Simulation summary

[B2GP-PLYP-D3(BJ)//ωB97X-D3(BJ)] gaseous RuH2F2, name: difluorodihydridoruthenium (remark: not checked against measurements): vertical ionization energy = 10.85 eV, adiabatic ionization energy (the cation is rearranged) = 9.06 eV, vertical electron affinity = 1.46 eV, adiabatic electron affinity = 1.94 eV, anion vertical detachment energy = 2.46 eV
[rev-vdW-DF2] CH3F on the Al/Ni-terminated (110) surface of NiAl: zero-point energy change on adsorption = 0.03 eV, net Bader charge on the adsorbate = -0.08 e, work function change on adsorption (one adsorbate per 0.94 nm²) = -0.72 eV, highest harmonic wavenumber of the adsorbate = 3072 cm-1
[HISS] H-decorated O vacancy near the interface of amorphous HfO2 on amorphous InGaZnO4, z = 5.7 Å into amorphous HfO2, with z = 0 at interface 1 (remark: one site in one model; a lower structure may be missing; not checked against measurements): binding energy (positive if bound) relative to a free H atom (charge +2 before and after) = -0.06 eV
[optB88-vdW//r2SCAN+rVV10] TiN(111) + 1 ML O (next-layer N sites) + 1/3 ML H (on O), reaction O-H* + CoCp2 → O-Co(C5H5)* + CpH (CoCp2 = bis(cyclopentadienyl)cobalt), 0.93 nm² surface unit cell (remark: not checked against measurements): reaction energy (from the separated reactants to the separated products) = 0.03 eV, reaction energy (from the separated reactants to the separated products, with the surface annealed) = 0.31 eV
[r2SCAN meta-GGA] amorphous In-Zn oxide (In:Zn = 1:5), O atom (bonded to 4 Zn at 1.93 to 2.00 Å) (the higher in coupling of 2 such), defect-free, quenched sample 1 (remark: such values missed their lab check; a learned potential made the glass; the sign means little, as η is near 1): quadrupole coupling C_Q of ¹⁷O = 1.62 MHz, field-gradient asymmetry η = 0.94
[r2SCAN meta-GGA] amorphous InGaZnO_x (In/Ga/Zn molar ratio 2/1/1), O atom (bonded to 3 In and 1 Ga; to 2 In and 1 Ga without the defect; 3.04 Å from the defect) at an O vacancy holding one H (charge -1; as H on metal; the missing O was bonded to 3 In and 1 Zn; nearest metals Ga at 1.6 Å, In at 1.7 Å, In at 2.4 Å, Zn at 3.0 Å and In at 3.6 Å) (remark: not checked against measurements; a learned potential made the glass; metals trap two of the electrons, and in HSE06 such forms are almost never as stable as charge +1; without the cell's charged background, about 0.2 eV higher per unit of positive charge; with the core hole its sign may differ): initial-state O 1s binding-energy shift (relative to its element's mean in the defect-free film) = 0.46 eV, initial-state O 1s binding-energy shift (relative to the same atom without the defect) = 0.03 eV
[r2SCAN on r2SCAN+rVV10 geometries] uncovered (0001) face of ruthenium, C atom (in C5H7CuO2; bonded to 3 H and C; C-C 1.50 Å) of the adsorbed product of the step Cu(acac)2 → Cu(acac)* + acac*, adsorbate coverage of 0.99 per nm² (remark: the product may have lower forms): Bader charge of C (ground state) = -0.03 e, Bader charge of C (with the core hole, counting its charge) = -1.14 e, adsorbate's gain of Bader electrons with the core hole (which overstates the charge transfer) = 0.73
[B2GP-PLYP-D3(BJ)//ωB97X-D3(BJ)] the gas-phase dissociative ionization e⁻ + TeF → Te⁺ + F + 2 e⁻ (remark: not checked against measurements): thermochemical threshold energy at 0 K = 12.32 eV
[RPBE//r2SCAN+rVV10] α-quartz SiO2(0001), 9.7 geminal silanols/nm², after 9.7 OH/nm² were exchanged for Cl, removal of one surface atom as SiCl4(g), surface unit cell of 1.44 nm² (remark: not checked against measurements; a rebuilt layer, which a real surface needn't reach; an upper bound): removal energy (at the easiest site found, with any ligands taken from the surface) = -2.30 eV
[scalar-relativistic PBE0] an isolated pair of neutral Ge and As atoms, lowest electronic state found, classical scattering by the repulsive part of the potential, by centre-of-mass energy (remark: not checked against measurements): momentum-transfer cross section (at 100 eV) = 3.80 Å², momentum-transfer cross section (at 300 eV) = 2.39 Å², momentum-transfer cross section (at 1000 eV) = 1.35 Å², momentum-transfer cross section (at 3000 eV) = 0.694 Å²
[r2SCAN+rVV10] one V atom on free-standing pristine monolayer 1T-SnS2, at the transition state for passing through: distance from the sheet's mid-plane = 0.29 Å, Bader charge of V = 1.31 e, Hirshfeld moment of V = 1.08 μB, net spin moment = 1 μB, shortest V-S distance = 2.11 Å, shortest V-Sn distance = 2.55 Å
[r2SCAN meta-GGA] a-InGaZnO4 model prepared by cooling at 270 K/ps, 13 O atoms (those within 4 Å of the defect) at an O vacancy (charge 0; the missing O was bonded to 2 In and 1 Ga; nearest metals In at 1.7 Å, In at 1.8 Å, Ga at 2.4 Å, Ga at 3.5 Å and In at 3.7 Å) (remark: not checked against measurements; a learned potential made the glass; includes a lasting rearrangement of the glass): mean initial-state O 1s binding-energy shift (relative to the same atoms without the defect) = 0.19 eV
[r2SCAN meta-GGA] amorphous InGaZnO_x (In/Ga/Zn molar ratio 3/1/2), O atom (bonded to 1 In and 2 Zn; to 1 In and 3 Zn without the defect; 1.72 Å from the defect) at interstitial H (charge -1; as a hydroxyl; nearest metals Zn at 2.4 Å, Zn at 2.4 Å, Zn at 2.5 Å, In at 2.8 Å and In at 2.9 Å) (remark: not checked against measurements; a learned potential made the glass; metals trap two of the electrons, and in HSE06 such forms are almost never as stable as charge +1; without the cell's charged background, about 0.2 eV higher per unit of positive charge; with the core hole its sign may differ): initial-state O 1s binding-energy shift (relative to its element's mean in the defect-free film) = -0.38 eV, initial-state O 1s binding-energy shift (relative to the same atom without the defect) = -0.53 eV
[optB88-vdW//rev-vdW-DF2] the reaction Mo(CH2CHCH2)(CO)* → Mo(CH2CHCH2)* + CO* on Mo(321) (remark: the same calculation in rev-vdW-DF2 missed its lab check; the saddle has no imaginary mode on a rigid slab): activation barrier from the adsorbed reactant = 0.80 eV
[r2SCAN ΔSCF] amorphous In-Ga mixed oxide with a molar In-to-Ga ratio of 1:1, Ga atom (neighbours O at 1.89, 1.89, 1.93 and 1.97 Å; H at 1.65 Å; nearest metal Ga at 3.00 Å; 1.65 Å from the defect) at interstitial H (charge -1; as H on metal; nearest metals Ga at 1.7 Å, Ga at 2.2 Å, In at 2.3 Å, In at 2.9 Å and Ga at 3.1 Å) (remark: not checked against measurements; a learned potential made the glass; usually not the lowest form at this charge; includes a lasting rearrangement of the glass; without the cell's charged background, about 0.2 eV higher per unit of positive charge): core-level Ga 2p binding-energy shift (relative to its element's mean in the defect-free film) = -0.63 eV
[DLPNO-CCSD(T)/CBS//B3LYP-D4 plus ωB97M-V/SMD solvation] Si-O bond cleavage in SiH3-OH by HF2⁻ in aqueous solution, associative attack at 1 molar etchant, with 3 more water molecules included explicitly (remark: this method missed its lab check; the change with temperature is unreliable): log10 of the Eyring rate per bond in s⁻¹ (80 °C, 1 mol/L of etchant) = 1.5
[r2SCAN with semicore states] a-In2O3, In atom (bonded to 6 O at 2.14 to 2.30 Å), quenched sample no. 2, free of defects (remark: such values missed their lab check, which had only other elements; a learned potential made the glass): quadrupole coupling C_Q of ¹¹⁵In = -144 MHz
[RPBE on r2SCAN+rVV10 geometries] one Cu atom on free-standing monolayer 1H-MoS2 with two S vacancies, one in each face and as close as they can be, at 6% biaxial tension (remark: the same calculation in r2SCAN+rVV10 missed its lab check): binding energy (at its deepest site, against the free atom, positive if bound) = 2.67 eV, energy relative to the free atom (at the transition state for passing through) = -2.25 eV, energy relative to an adatom on the pristine sheet (at its deepest site) = -1.30 eV, energy relative to an adatom on the pristine sheet (at the transition state for passing through) = -0.89 eV
[r2SCAN meta-GGA] amorphous In-Zn oxide (In:Zn = 1:2), O atom (bonded to 1 In and 3 Zn at 1.95 to 2.21 Å), defect-free, quenched sample 2 (remark: such values missed their lab check; a learned potential made the glass): quadrupole coupling C_Q of ¹⁷O = -2.87 MHz, field-gradient asymmetry η = 0.46
[HSE06 (relaxed in HSE06)] peroxide center from intrinsic hole trapping (q = +2) in amorphous indium-gallium-zinc oxide with a metal atom ratio of 1:1:2, within a few angstroms of a valence-band-edge oxygen atom, originally with zinc neighbors at 1.88, 1.90 and 1.91 Å, Fermi energy at the conduction band edge, with respect to the perfect film (remark: a learned potential made the glass; not checked against measurements, and a related check on crystals missed; one site in one model; includes a lasting rearrangement of the glass): formation energy (charge +2) = 3.70 eV
[r2SCAN meta-GGA] wurtzite Al0.75Sc0.25N with Zr on 12.5% of the cation sites and compensating vacancies on 4.17% of the cation sites, stress-free, one quasi-random Al28Sc12Zr6N48 cell, single domain (remark: the same calculation in r2SCAN+rVV10 missed its lab check): piezoelectric constant d33 = 24.5 pm/V, piezoelectric constant d31 = -8.1 pm/V, piezoelectric constant d15 = -1.5 pm/V, piezoelectric constant d33,f of a clamped film (along c) = 14.52 pm/V
[harmonic transition-state theory on optB88-vdW//rev-vdW-DF2] reaction TaH(Cp)* → TaH* + (Cp)* on Si-terminated TaSi2(10-12) (remark: the same calculation in rev-vdW-DF2 missed its lab check on barriers; the surface itself rearranges): log10 of the backward rate constant in s⁻¹ (300 °C, per site at unit coverages) = 8.5
[r2SCAN meta-GGA] S at the Rh(111)/TiN(111) coincidence interface with Ti-terminated TiN, Rh replaced by a solute atom 1.0 Å from the interface, coverage one solute per 1.00 nm², 16 and 13 surface cells matched, relative rotation 13.9°, TiN strained -0.4% and -0.4% (remark: not checked against measurements; an idealized interface, with no sites tried inside the TiN): segregation energy from a substitutional site in bulk Rh (negative if bound) = -0.29 eV
[PBEsol ΔSCF on r2SCAN+rVV10 geometries] bare monoclinic HfO2(-111), Si atom (bonded to N and 3 C; one of 2 alike) of intact adsorbed SiMe3(NHSiMe3), coverage 0.76 per nm² (remark: not checked against measurements; at best metastable, as a reacted form is lower): core-level Si 2p3/2 binding-energy shift (relative to Si bonded to N and 3 C in gaseous SiMe3(NHSiMe3)) = 0.44 eV
[DFT-LDA] TiO2:Al (rutile, 2 Al_Ti + 1 V_O in 16 f.u.), most stable configuration found, (101)-oriented film pseudomorphic on RuO2, P1 symmetry, axes of the ideal rutile cell (remark: not checked against measurements; the rutile cell can't hold a distortion that may lower it; for one orientation of the dopants; the cell is polar, so this may be a frozen ferroelectric's response; undoped rutile TiO2 comes out much too soft; includes local shifts around the defects): ionic polarization from formal charges = 7.8 μC/cm²
[r2SCAN+rVV10] atomic F adsorbed on Si0.5Ge0.5(100), with OH on each dimer's Si and H on its Ge, on alternate sides of the row, 0.82 adsorbates per nm² (remark: not checked against measurements; one random arrangement of the alloy; a bond of the surface opens): adsorption energy (negative if bound) = -4.28 eV, adsorption energy (against half a free F2 molecule) = -3.42 eV
[r2SCAN-D4//ωB97X-D3(BJ)] unimolecular decomposition of ReO2Cl(g) to ReO2(g) and Cl(g) (remark: not checked against measurements): bond dissociation energy at 0 K = 4.80 eV
[r2SCAN meta-GGA] amorphous In-Zn oxide (In:Zn = 1:1), Zn atom (bonded to 4 O; 2.54 Å from the defect) at an O vacancy holding two H (charge +2; as one H on metal and a hydroxyl; the missing O was bonded to 3 In and 1 Zn; nearest metals Zn at 1.9 Å, In at 2.2 Å, In at 2.2 Å, In at 2.7 Å and Zn at 3.3 Å) (remark: not checked against measurements; a learned potential made the glass; the structure isn't a minimum in HSE06; without the cell's charged background, about 0.2 eV higher per unit of positive charge; with the core hole its sign may differ): initial-state Zn 1s binding-energy shift (relative to its element's mean in the defect-free film) = -0.15 eV, initial-state Zn 1s binding-energy shift (relative to the same atom without the defect) = 0.11 eV
[r2SCAN+rVV10//PBE0-D3(BJ)] gas-phase reaction Ir(EtCp)(chd) → Ir(EtCp) + chd, chd: 1,3-cyclohexadiene (remark: not checked against measurements): reaction enthalpy at 298 K = 454.5 kJ/mol
[HSE06 hybrid DFT] regular Si-Si bonding site near the interface of Si(001) with Si4O5N2, 0.1 Å into the amorphous Si4O5N2 from interface 2, total charge 0, reaction: Si-Si + H2 → Si-H + H-Si (remark: one path at one site in one model; more than one step, with one saddle converged; not checked against measurements): forward barrier = 2.10 eV, reverse barrier = 1.03 eV
[harmonic transition-state theory on r2SCAN+rVV10//rev-vdW-DF2] the reaction NH2* → NH* + H* on Al-terminated γ-TiAl(110) (remark: the same calculation in rev-vdW-DF2 missed its lab check on barriers; the slab's lower magnetic state isn't used): log10 of the forward rate constant in s⁻¹ (200 °C) = 4.2, log10 of the forward rate constant in s⁻¹ (300 °C) = 5.8, log10 of the forward rate constant in s⁻¹ (400 °C) = 6.9, log10 of the backward rate constant in s⁻¹ (300 °C, per site at unit coverages) = -1.2
[r2SCAN + harmonic transition-state theory] SiO2/Si(001) (model 2), Si dangling bond (backed by three Si, a centre of the Pb family) near the interface, 1.2 Å into the Si from interface 2, total charge 0, reaction: Si-H + HF → Si-F + H2 (remark: one path at one site in one model; only H's modes are counted; no tunnelling; not checked against measurements): kinetic isotope effect on the forward rate, hydrogen over deuterium (at 125 °C) = 2.6, kinetic isotope effect on the forward rate, hydrogen over deuterium (at 400 °C) = 1.9